Simulation summary

1. otherwise H-covered Si(110), reaction GeH3* + H* → GeH2* + H2(g) (elimination from an adsorbed fragment; the group's H leaves with the other site's H) at two bonded surface atoms (Si-GeH3 and Si-H), 1.25 nm² cell: rev-vdW-DF2//r²SCAN+rVV10 (remark: not checked against measurements; may be too high, as the path was followed without spin; the path's product lies well above the lowest) activation energy of the reverse reaction starting from the adsorbed products 0.12 eV